Calculated properties

formula & symmetry & system & method & remark & result \\
\hline
an antiparallel bilayer of PtSe2 sliding from AbC AcB to AbC BaC stacking & - & under a vertical pressure of 8 GPa, sites lettered from the bottom, anions in capitals & rev-vdW-DF2 & not checked against measurements; sensitive to the choice of valence shells & γ_DW (shear, Frenkel-Kontorova) 1.626 eV/nm; tensile domain-wall energy per unit length in the FK model 2.707 eV/nm; width of a tensile domain wall in the Frenkel–Kontorova model 2.50 nm \\
zinc-blende GaP & F-43m & substitutional carbon on the gallium site, charge +1, no free-carrier scattering, 1e20 defects/cm³ & HSE06 (partly with r²SCAN force constants) + T-matrix and Boltzmann transport & the same calculation in r2SCAN missed its lab check on dopants that give free carriers; the defect's scattering is probably a little low & ⟨τ_ph-def⁻¹⟩ at 0.5 THz (IFC perturbation only) 0.0035 ns⁻¹; ⟨τ_ph-def⁻¹⟩ at 1 THz (IFC perturbation only) 0.061 ns⁻¹; ⟨τ_ph-def⁻¹⟩ at 1.5 THz (IFC perturbation only) 0.44 ns⁻¹; ⟨τ_ph-def⁻¹⟩ at 2 THz (IFC perturbation only) 2.7 ns⁻¹; ⟨τ_ph-def⁻¹⟩ at 3 THz (IFC perturbation only) 30 ns⁻¹ \\
pair of neutral O and Ni atoms in vacuum & - & lowest electronic state found, relative to the separate atoms & scalar-relativistic MP2 & not checked against measurements & E_int at R = 0.125 Å 10766.3 eV; E_int at R = 0.15 Å 7772.9 eV; E_int at R = 0.2 Å 4398.8 eV; E_int at R = 0.25 Å 2723.1 eV; E_int at R = 0.3 Å 1813.2 eV; E_int at R = 0.35 Å 1265.6 eV \\
step MoI* + H* ⟶ HI* + Mo* on the Mo(321) slab & - & - & rev-vdW-DF2 & this method missed its lab check; no saddle, and the path may rise further; the top lies below the separated reactants or products & peak energy of the proposed reaction pathway with respect to the separately adsorbed reactants 2.08 eV \\
In2O3 (Ia-3) with Ti on 6.25% of the In sites (1.9×10²¹ cm⁻³) & - & periodic array of neutral dopants, site beside 6 O, at the undoped r2SCAN lattice, site symmetry 2, no spin-orbit coupling & r²SCAN & not checked against measurements; another form is close in energy, and other methods may prefer it & Fermi-surface spectral weight of the unfolded band 69 %; Ti-projected weight of the band at E_F 17 %; band weight on replaced host atom (undoped, at FS) 3.4 % \\
amorphous Al2O3 with 7.2 OH per nm² & - & reaction O-H* + MoO2Cl2 → O-MoO2Cl* + HCl at a full inhibitor layer of (diethylamino)trimethylsilane (bound by SiMe3(NEt2) + H* → SiC3H9* + C4H11N; 2.7 per nm²), 1.11 nm² cell, gas at 10 Pa & transition-state theory on optB88-vdW//r²SCAN+rVV10 & not checked against measurements; one patch of a glass that a learned potential made; the slab has a lower form; with estimated vibrations & Arrhenius E_a of the reaction from the adsorbed state at 400 °C 0.74 eV; log10 of the first-order rate constant for reaction of the adsorbed species, in s⁻¹, at 400 °C 7.7; log10 of the rate constant of the reverse reaction in s⁻¹ at 400 °C 8.6; log10 of the reactive sticking probability at 400 °C -5.9 \\
cubic Mo₃Al & Pm-3n & aluminum-on-molybdenum antisite & r²SCAN & - & defect relaxation volume (128-site supercell) 0.8 Å^3; Bader charge of the Al antisite atom 1.44 e \\
gaseous Sb(OH)2 & - & name: dihydroxoantimony & ωB97X-D3(BJ) & - & antimony–oxygen distance (centre to ligand) 1.960 Å; O–Sb–O angle 97 ° \\
gas-phase reaction Si(CH3)3(OH) → Si(CH2)(CH3)2(OH) + H & - & - & optB88-vdW//PBE0-D3(BJ) & not checked against measurements & heat of reaction, ΔH, at 298 K 416.4 kJ/mol \\
zinc-blende GaAs & F-43m & Cr on Ga's site, charge -1, 4 unpaired electrons, no free-carrier scattering, 1e20 defects/cm³ & r²SCAN + T-matrix and Boltzmann transport & this method missed its lab check on dopants that give free carriers; leaves out scattering by the defect's spin or reorientation; rough, as its electronic state depends on the k-points; sensitive to a small gap between the defect's levels & κ_L (300 K, defect mass perturbation only) 41.2 W/mK \\
pair of neutral Cl and Tl atoms in vacuum & - & lowest electronic state found, relative to the separate atoms & scalar-relativistic MP2 & not checked against measurements; lacks spin-orbit coupling, which matters here & E_int at R = 1.6 Å 10.18 eV; E_int at R = 1.8 Å 1.621 eV; E_int at R = 2 Å -2.285 eV; E_int at R = 2.2 Å -3.926 eV \\
bare Si(100), with buckled dimers (p(2×2)) & - & surface Si atom (bonded to 3 Si, and to N of the adsorbate; 0.5 Å below the adsorbate-free surface's top heavy atom) beside intact adsorbed benzotriazole, coverage 0.85 per nm² & r²SCAN+rVV10 & - & min. Si-Si bond distance 2.34 Å; longest Si-Si bond distance 2.37 Å; substrate–adsorbate bond distance d(Si–N) 1.90 Å \\
the reaction MoCl4* + H* → MoCl3* + HCl* on Si-terminated Mo3Si(110) & - & - & harmonic transition-state theory on optB88-vdW//rev-vdW-DF2 & the same calculation in rev-vdW-DF2 missed its lab check on barriers; the saddle is only one stage's, and another may be higher; DFT didn't follow the whole path & log10 of the forward rate constant in s⁻¹ at 200 °C, per site at unit coverages 4.0; log10 of the forward rate constant in s⁻¹ at 300 °C, per site at unit coverages 5.7; log10 of the forward rate constant in s⁻¹ at 400 °C, per site at unit coverages 6.9; base-10 logarithm of the per-site reverse rate constant in s⁻¹ at 300 °C and unit coverages 7.5 \\
O at the (20-21)[1-210] symmetric tilt boundary in hexagonal close-packed Ru & - & 1.39 solute atoms per nm² & r²SCAN & this method missed its lab check & most negative segregation energy among the sites, from the most stable site in bulk Ru (negative = attractive) -1.19 eV \\
clean (110) surface of RuAl & - & surface Ru atom (bonded to 6 Al and 4 Ru, and to 2 C and Co of the adsorbate; 0.1 Å above the adsorbate-free surface's top heavy atom) beside reacted dicobalt hexacarbonyl tert-butylacetylene (split into C10H9Co2O4 (on Al and Ru), 2 × CO (on Ru) and H (on Ru)), coverage 1.00 per nm² & r²SCAN ΔSCF on r²SCAN+rVV10 geometries & its lab check passed, but had no case like this; other products may be lower & Ru 3d5/2 binding energy shift relative to the substrate peak 0.71 eV; Ru 3d5/2 BE shift from the substrate line (initial-state part only) 0.62 eV; ΔBE_final(Ru 3d5/2) vs. substrate peak 0.09 eV \\
MoOCl₃···CH₃OH precursor complex on the gas-phase protolysis pathway to MoO(CH₃O)Cl₂ + HCl & - & doublet & ωB97X-D3(BJ) & - & hydrogen–chlorine distance for the bond that the reaction forms 2.49 Å; Mayer bond index of the H-Cl bond that the reaction creates 0.03 \\
loss of one H atom from adsorbed SiH₃Cl to the surface, forming SiH₂Cl* and H*, on Si-terminated MoSi₂(112) in the tetragonal phase & - & - & rev-vdW-DF2 & this method missed its lab check & reaction barrier measured from the adsorbed reactant 0.33 eV; transition-state energy relative to the gas-phase reactant -0.01 eV \\
the reactant complex of the gas-phase abstraction Ru(C6H6)(chd) + CH3 → Ru(cyclo[CH2CHCHCHCHCH])(C6H6) + CH4 & - & doublet; chd: 1,3-cyclohexadiene & r²SCAN-D4//ωB97X-D3(BJ) & not checked against measurements & enthalpy relative to the separated reactants at 298 K -2.8 kJ/mol \\
hexagonal Co & P6₃/mmc & decohesion at a (0001) layer of silver atoms substituting for cobalt, 4.78 Ag per nm² or 1 per 4 primitive cells of the plane, neutral cell, cut between atomic planes 1.98 Å apart, with Ag on the relaxed surface after cleaving & GGA-PBEsol & - & WF (of the face with Ag) 5.1 eV \\
pair of neutral S and La atoms in vacuum & - & lowest electronic state found, relative to the separate atoms & scalar-relativistic CCSD(T) & not checked against measurements & E_int at R = 0.4 Å 2899.3 eV; E_int at R = 0.45 Å 2106.4 eV; E_int at R = 0.5 Å 1576.3 eV; E_int at R = 0.6 Å 913.5 eV; E_int at R = 0.7 Å 549.9 eV; E_int at R = 0.8 Å 355.1 eV \\
SiO₂ on Si₀.₇₅Ge₀.₂₅(001) pseudomorphic to Si & - & Si dangling bond (backed by two Si and one Ge, a centre of the Pb family) near the interface, 0.9 Å into the Si0.75Ge0.25 from interface 1, total charge +1, reaction: Si-H + H in a bond of the channel → bare Si + H2 & r²SCAN & one path at one site in one model; a lower spin state wasn't relaxed; the same calculation in HSE06 missed its lab check & E_saddle w.r.t. isolated dangling bond (q = 0) + H₂(g) + hole at the Si₀.₇₅Ge₀.₂₅ VB edge 1.11 eV; final-state energy relative to the isolated neutral dangling bond, gas-phase H₂ and a hole at the Si₀.₇₅Ge₀.₂₅ VBM 0.34 eV \\
gas-phase dissociative ionization e⁻ + GaF3(OMe2) → GaF2(OMe2) + F⁺ + 2 e⁻ & - & - & PBE0-D3(BJ)//ωB97X-D3(BJ) & not checked against measurements & reaction threshold energy from thermochemistry at 0 K 22.83 eV \\
α-cristobalite SiO2(101) with 4.9 single silanols per nm² & - & reaction O-Hf(NEtMe)3* + O3 → O-Hf(NEtMe)2(NMeCHMe-OOOH)* (oxidant's insertion; following O-H* + Hf(NEtMe)4 → O-Hf(NEtMe)3* + HNEtMe; the grafted Hf is bonded to one O and one OH of the surface), 1.63 nm² cell & RPBE//r²SCAN+rVV10 & not checked against measurements; a higher saddle may lie on the way; a spin crossing wasn't calculated; an electron probably moves on adsorption; its electronic state is in doubt; one determinant describes ozone poorly; the surface has already gained unpaired spins & surface reaction barrier from the adsorbed reactant, E_act 0.05 eV; overall reaction barrier, maximum energy rise from any state to a subsequent state 0.28 eV \\
restructured a-InGaZnO₄ with OH groups after adsorption of 1.7 HF molecules per nm² & - & 1.16 nm² cell & r²SCAN+rVV10 & a rebuilt layer, which a real surface needn't reach; from a provisional projection; one patch of a glass that a learned potential made & average F–Ga ICOHP of added F bonded to 1 Ga -6.19 eV; ICOBI bond index of the F–Ga bonds, averaged over added F with Ga coordination number 1 0.56 \\
gas-phase dissociative electron attachment e⁻ + GeMe3Br → GeMe3⁻ + Br & - & - & CCSD(T)//ωB97X-D3(BJ) & not checked against measurements & reaction threshold energy from thermochemistry at 0 K 2.62 eV \\
Pca2₁ Hf₀.₅Zr₀.₅O₂ with 6.25% Ge on the cation sites & - & clamped to the polar phase's (001) plane at -3% biaxial strain, in its own lowest orientation, one quasi-random Hf15Zr15Ge2O64 cell & r²SCAN & not checked against measurements & shortest edge length of the pseudo-cubic unit cell 4.878 Å; intermediate pseudocubic lattice parameter 5.143 Å; maximum pseudocubic lattice parameter 5.351 Å \\
gaseous CH2FCHF⁻ & - & singlet, in loosely held pieces, anion of: 1,2-difluoroethyl radical & ωB97X-D3(BJ) & - & closest C-F distance 1.385 Å; C-C internuclear distance 1.314 Å; closest C-H distance 1.084 Å \\
gas-phase reaction MoO2Br2 → MoO2Br + Br & - & - & r²SCAN+rVV10//PBE0-D3(BJ) & not checked against measurements & heat of reaction, ΔH, at 298 K 370.4 kJ/mol \\
isolated slab with 8 metal-atom layers built from bulk ferroelectric Pca21 HfO₂ in the (100) orientation & - & polar axis c, with 2 H2O taken up on each face per 25 Å² cell & PBEsol on r²SCAN+rVV10 geometries & not checked against measurements & total energy referenced to the bulk monoclinic (P21/c) crystal and isolated H₂O molecules at T = 0 K 25.5 meV per cation; E_rel of the parent crystal (reference: bulk monoclinic P21/c) 60.0 meV per cation \\
gas-phase oxidative addition of SiH₄ to Ir(acac)(CO)₂ to give IrH(SiH₃)(acac)(CO)₂ & - & acac: acetylacetonate & r²SCAN-D4//ωB97X-D3(BJ) & the same calculation in ωB97M-V missed its lab check on activation energies & ΔH‡ (298 K, singlet path, vs. separated reactants) 52.3 kJ/mol \\
the reaction CCHCHC* → 2 CHC* on Al/Ni-terminated NiAl(110) & - & - & rev-vdW-DF2 & - & C···C distance in the TS, breaking bond 1.94 Å; magnitude of the imaginary frequency at the transition state in the rigid-slab approximation 229 cm-1; q_ads(TS), net Bader charge -2.61 e; ZPVE correction to the forward barrier height -0.10 eV \\
tetragonal KNbO₃(001) film (space group P4mm) between two short-circuited IrO₂-terminated SrIrO₃(001) electrodes & - & 17 cation planes thick, ending in KO, cubic perovskite SrIrO3 strained to fit the film, abrupt single-domain model, at the interface that the polarization points toward & r²SCAN+rVV10 & not checked against measurements & N_contacts/A for O(film)–Ir(electrode) 6.3 per nm²; shortest distance from a film oxygen atom to an electrode iridium atom 1.97 Å; interatomic distance averaged over O(film)···Ir(electrode) contacts 1.97 Å; N_contacts/A for K(film)–O(electrode) 25.4 per nm²; shortest distance from a film potassium atom to an electrode oxygen atom 2.89 Å; interatomic distance averaged over K(film)···O(electrode) contacts 2.89 Å \\